| compound | symmetry | theory | calculated Eg^SOC [eV] |
|---|---|---|---|
| ScZrPt2Zn2 | P-3m1 | r²SCAN | 0.00 |